Simulation summary

Within HSE, CsZnAs (P-6m2) is found to have a calculated bandgap of 1.05 eV.

Within AK13, rhombohedral As2Na4Zn (R-3m) is found to have a hole effective mass (harmonic mean over directions) of 1.402 m_0.